First-principles data

| compound | symmetry | case | theory | remark | result |
|---|---|---|---|---|---|
| tetragonal scheelite BiVO4 | I41/a | - | PET-OMAD-S (machine-learned potential) | - | stiffness matrix element C44 46.41 GPa; Poisson's ratio νH in the Hill approximation 0.336; aggregate compressional wave velocity VP 5.230 km/s; aggregate shear-wave velocity VS 2.598 km/s; elastic Debye temperature θD 373.2 K |
| CdN6 | C2 | +2.4% uniaxial strain along [100], other dimensions held | PBEsol | without LO-TO splitting | highest optical phonon frequency at Γ 2168 1/cm |
| LiAgPb2I6 | R3 | - | r2SCAN | - | atomic volume 38 Å³ per atom |
| 2H-CuAlO2 | P63/mmc | -3.6% biaxial strain in the (11-20) plane | r2SCANh | - | calculated electronic band gap 3.4 eV |
| K2ZrClI3Br2 | Cm | - | PBEsol | - | atomic volume 36 Å³ per atom |
| InAlPAs | R3m | +1% biaxial strain in the (0001) plane | HSE06 | - | calculated direct gap Eg,dir 1.969 eV |
| Hf3ScN | Cmcm | - | HSE06 | - | atomic volume 19 Å³ per atom |
| HgZnS2 | P3m1 | - | vdW-DF3-opt1 | doubtful: the gap is so narrow that the bands may be crossed or inverted | calculated electronic band gap 0.1 eV |
| ThTlInF6 | P-6 | - | PBEsol | - | calculated electronic band gap 2.5 eV |
| infinite-layer CaCuO2 | - | +0.8% biaxial strain in the (110) plane | PET-OMat-S (machine-learned potential) | - | atomic volume 12 Å³ per atom |
| HfWN | P31m | - | LDA | doubtful: it includes the strain energy of another functional's geometry | formation energy from the elements -1.1 eV/atom |
| AsSb3STe5 | R3m | - | LDA | - | calculated direct gap Eg,dir 0.228 eV |